{"formula": "the gas-phase dissociative electron attachment e⁻ + AlCl(NEtMe) → AlCl⁻ + NEtMe", "xc": "CCSD(T)//ωB97X-D3(BJ)", "remark": "not checked against measurements", "thermochemical threshold energy at 0 K [eV]": 1.75}
{"formula": "beta-Ga₂O₃", "case": "vacancy on O's site, orientation-averaged, 1×10²⁰ cm⁻³ defects in the +2 charge state, three-coordinate oxygen site bonded to two octahedral gallium atoms, without scattering by free carriers", "xc": "r²SCAN + T-matrix and Boltzmann transport", "remark": "this method missed its lab check on dopants that give free carriers; the defect's scattering is probably a little low; probably a little high, from the phonon mesh; a lower structure may have been missed; this charge state may not be the stable one", "reduction of the lattice thermal conductivity at 300 K [%]": 32, "added thermal resistivity at 300 K [m K/kW]": 25}
{"formula": "Ruddlesden-Popper Sr3Ti2O7 with 1 Ca for Sr in 2 formula units", "case": "stress-free, space group P1, the ideal Ruddlesden-Popper cell's axes a ≤ b", "xc": "DFT-LDA", "remark": "not checked against measurements", "lattice constant a [Å]": 3.845, "lattice constant b [Å]": 3.847, "lattice constant c [Å]": 19.832, "volume per formula unit [Å³]": 146.67, "mean bond angle at the anions that join octahedra [degrees]": 172.2, "largest deviation of a cell angle from 90° [degrees]": 0.2}
{"formula": "4H-SiC", "sg": "P63mc", "case": "vacancy of C next to interstitial H, in its lowest form at each charge", "xc": "HSE06 hybrid DFT", "remark": "not checked against measurements", "lowest principal value of the elastic dipole (positive if it expands the crystal) (charge +3, Fermi level at the valence band top) [eV]": -1.8, "middle principal value of the elastic dipole (positive if it expands the crystal) (charge +3, Fermi level at the valence band top) [eV]": 7.3, "highest principal value of the elastic dipole (positive if it expands the crystal) (charge +3, Fermi level at the valence band top) [eV]": 9.1}
{"formula": "rutile TiO₂ codoped with 1 Al_Ti and 1 Ta_Ti per 8 f.u.", "case": "epitaxial (001) film at a biaxial strain of 0%, most stable of the arrangements tested, Cm phase, in the ideal rutile frame with a ≤ b", "xc": "DFT-LDA", "remark": "not checked against measurements; undoped rutile TiO2 comes out much too soft; includes local shifts around the defects", "mean polar displacement of Ti along a [Å]": 0.017, "mean polar displacement of Ti along b [Å]": 0.017, "mean polar displacement of Ti along c [Å]": 0.033}
{"formula": "clean (0001) surface of ruthenium", "case": "reaction [C4H9S]* + Ru(C6H6)(chd) → [C4H9S]Ru(C6H6)* + chd (Ru(C6H6)(chd) = (benzene)(1,3-cyclohexadiene)ruthenium) at a full inhibitor layer of butanethiol (bound by BuSH → C4H9S* + ½ H2; 5.7 per nm²), less one molecule per cell,, lateral cell area: 1.57 nm²", "xc": "r²SCAN+rVV10", "remark": "not checked against measurements; from a constrained structure, not a true saddle", "transition-state energy (relative to the separated reactants) [eV]": 3.35, "activation barrier (from the adsorbed state) [eV]": 4.01}
{"formula": "α-quartz SiO₂", "case": "Os incorporated on the Si sublattice, μ_tot(q = +1) = 1 μB, μ_tot(q = 0) = 0 μB", "xc": "DD-r²SCAN", "remark": "the spin is unsure; such barriers missed their lab check, and real ones can be far lower", "Marcus capture barrier (hole capture at charge 0) [eV]": 2.37}
{"formula": "gaseous SiMe(OH)", "case": "name: hydroxo(methyl)silicon", "xc": "ωB97M-V//ωB97X-D3(BJ)", "remark": "not checked against measurements", "vertical ionization energy [eV]": 8.55, "adiabatic ionization energy [eV]": 8.17}
{"formula": "polar orthorhombic (Pca21) ZrO₂ with Y on 6.25% of the cation sites and F on 3.12% of the anion sites", "case": "0 GPa, one Zr₃₀Y₂O₆₂F₂ quasirandom supercell, spatially uniform +P to −P switching, tetragonal pathway", "xc": "DFT (PBEsol)", "remark": "not checked against measurements", "switching barrier [meV per formula unit]": 41.9, "energy of the reversed state relative to the start, with the dopants left in place [meV per formula unit]": 9.8, "spontaneous polarization (half the charge switched along c) [μC/cm²]": 50.4}
{"formula": "a free-standing (101) film of 6 cation layers cut from polar orthorhombic (Pca21) ZrO2", "case": "polar axis c, with 3 H2O taken up on each face and 1 × (H⁺ taken off on the positive face and H⁺ added on the negative face) per 37 Å² cell", "xc": "LDA on r²SCAN+rVV10 geometries", "remark": "not checked against measurements; sensitive to the arrangement of H", "vacuum level at the polarization's positive face minus that at its negative face [eV]": 1.11}
{"formula": "SiCl₄ adsorbed on the fluorinated α-Al₂O₃(0001) surface with a bridging F density of 15.3 nm⁻²", "case": "associative (non-dissociative) adsorption at 0.73 nm⁻²", "xc": "r²SCAN+rVV10", "remark": "not checked against measurements", "adsorption energy (negative if bound) [eV]": -0.33}
{"formula": "the aqueous equilibrium [Ga(NH3)(H2O)5]³⁺ ⇌ [Ga(NH3)(OH)(H2O)4]²⁺ + H⁺", "xc": "ωB97M-V/C-PCM//B3LYP-D4 with no outer waters and a literature proton hydration energy", "remark": "the same calculation in ωB97M-V/SMD missed its lab check", "pKa at 25 °C": -10.7}
{"formula": "clean (110) surface of molybdenum", "case": "reaction [C5H13O2Si]* + Ru(EtCp)2 → EtCp* + [C5H13O2Si]Ru(EtCp)* (Ru(EtCp)2 = bis(ethylcyclopentadienyl)ruthenium) at a full inhibitor layer of trimethoxy(propyl)silane (bound by Si(nPr)(OMe)3 → SiC5H13O2* + CH2O* + ½ H2; 2.0 per nm²), 1.54 nm² supercell, gas pressure 10 Pa", "xc": "transition-state theory on rev-vdW-DF2//r²SCAN+rVV10", "remark": "not checked against measurements; from a constrained structure, not a true saddle; with estimated vibrations", "log10 of the rate constant of the reaction from the adsorbed state in s⁻¹ (250 °C)": -24.3}
{"formula": "breakdown of CNH already adsorbed on Al/Ir-terminated IrAl(110) into NH* and adsorbed C", "xc": "harmonic transition-state theory on optB88-vdW//rev-vdW-DF2", "remark": "the same calculation in rev-vdW-DF2 missed its lab check on barriers", "log10 of the forward rate constant in s⁻¹ (200 °C)": -9.8, "log10 of the forward rate constant in s⁻¹ (300 °C)": -6.1, "log10 of the forward rate constant in s⁻¹ (400 °C)": -3.5, "log10 of the backward rate constant in s⁻¹ (300 °C, per site at unit coverages)": 2.2}
{"formula": "pristine monoclinic HfO₂(1̄11)", "case": "Si atom (in C4H12NSi; bonded to 2 H and N, and to O of the surface) of reacted SiH2(NHtBu)2 (split into C4H12NSi (on Hf and O) and C4H10N (on Hf)), areal coverage of 0.76 per square nanometer", "xc": "HSE06 ΔSCF on r²SCAN+rVV10 geometries", "remark": "not checked against measurements; other products may be lower", "core-level Si 2p3/2 binding-energy shift (relative to Si bonded to 2 H and 2 N in gaseous SiH2(NHtBu)2) [eV]": 0.91}
{"formula": "amorphous InGaZnO_x (In/Ga/Zn molar ratio 5/1/3)", "case": "O atom (bonded to 2 In and 1 Ga; 2.87 Å from the defect) at an O vacancy holding one H (charge +1; as H on metal; the missing O was bonded to 2 In and 1 Zn; nearest metals In at 2.1 Å, In at 2.1 Å, Zn at 2.2 Å, In at 3.2 Å and Zn at 3.2 Å)", "xc": "r2SCAN meta-GGA", "remark": "not checked against measurements; a learned potential made the glass; without the cell's charged background, about 0.2 eV higher per unit of positive charge; with the core hole its sign may differ", "initial-state O 1s binding-energy shift (relative to its element's mean in the defect-free film) [eV]": 0.46, "initial-state O 1s binding-energy shift (relative to the same atom without the defect) [eV]": 0.21}
{"formula": "perovskite SrTiO3", "case": "(110) film at 0% biaxial strain, space group R3c, pseudocubic axes a ≤ b, single domain at 0 K and fixed strain", "xc": "DFT (PBEsol)", "remark": "the same calculation in r2SCAN+rVV10 missed its lab check; a very soft mode makes the permittivity uncertain normal to the film; functionals disagree over twofold along one direction; functionals disagree on how polar it is; the cell is polar, so this may be a frozen ferroelectric's response; its symmetry isn't settled; omits the quantum motion that keeps real SrTiO3 non-polar", "lowest principal static permittivity": 158, "middle principal static permittivity": 313, "highest principal static permittivity": 430}
{"formula": "amorphous In-Zn-O with In:Zn = 1:3", "case": "Zn atom (bonded to 4 O; 3.99 Å from the defect) (the lower in coupling of 2 such) at an O vacancy holding one H (charge -1; as H on metal; the missing O was bonded to 1 In and 3 Zn; nearest metals Zn at 1.5 Å, Zn at 1.7 Å, Zn at 1.8 Å, Zn at 2.6 Å and Zn at 2.9 Å)", "xc": "HSE06 on r²SCAN geometries", "remark": "such values missed their lab check; a learned potential made the glass; metals trap two of the electrons, and in HSE06 such forms are almost never as stable as charge +1", "quadrupole coupling C_Q of ⁶⁷Zn [MHz]": -21.5}
{"formula": "pristine tungsten (110) substrate", "case": "C atom (bonded to 3 F and C; C-F 1.33 to 1.39 Å, C-C 1.50 Å) of intact adsorbed hexafluoroacetylacetone (enol), areal coverage of 0.88 per square nanometer", "xc": "r²SCAN on r²SCAN+rVV10 geometries", "Bader charge of C (ground state) [e]": 1.78, "Bader charge of C (with the core hole, counting its charge) [e]": 0.78, "adsorbate's gain of Bader electrons with the core hole (which overstates the charge transfer)": 0.72}
{"formula": "Zn–Kr pair (neutral atoms, isolated)", "case": "screened-to-unscreened ratio of the internuclear potential, for the lowest state found", "xc": "scalar-relativistic r²SCAN", "remark": "not checked against measurements", "screening function (1.2 Å apart)": 0.00399, "screening function (1.3 Å apart)": 0.00291, "screening function (1.4 Å apart)": 0.00214, "screening function (1.5 Å apart)": 0.00157, "screening function (1.6 Å apart)": 0.00117, "screening function (1.8 Å apart)": 0.000665}
{"formula": "elementary step CH₃C* → CH₃* + C* on TaSi₂(101̄2) with Si termination", "xc": "rev-vdW-DF2", "remark": "this method missed its lab check; the surface itself rearranges", "activation barrier from the adsorbed reactant [eV]": 2.03}
{"formula": "Si0.5Ge0.5(100)-(2×1), with one Cl on each dimer atom, after replacing 1.6 Cl per nm² by F", "case": "removal of one surface atom as SiF(g), 1.23 nm² cell", "xc": "RPBE//r²SCAN+rVV10", "remark": "not checked against measurements; an upper bound; one random arrangement of the alloy", "removal energy (at the easiest site found, with any ligands taken from the surface) [eV]": 4.43}
{"formula": "Si2N2O", "sg": "Cmc21", "case": "Al on Si's site, charge 0, spin 1/2, about C1 symmetry, nucleus: N with 2 Si at 1.68 to 1.70 Å and 1 Al at 1.81 Å, 2.89 Å from the atom with the most spin", "xc": "HSE06 hybrid DFT", "principal ¹⁴N hyperfine value (smallest in size) [MHz]": 2.86, "principal ¹⁴N hyperfine value (middle in size) [MHz]": 3.03, "principal ¹⁴N hyperfine value (largest in size) [MHz]": 11.8, "core-polarization part of the isotropic ¹⁴N hyperfine coupling [MHz]": -2.82}
{"formula": "the gas-phase dissociative electron attachment e⁻ + ZrPhCl3 → ZrCl3 + Ph⁻", "xc": "r²SCAN-D4//ωB97X-D3(BJ)", "remark": "not checked against measurements", "thermochemical threshold energy at 0 K [eV]": 2.40}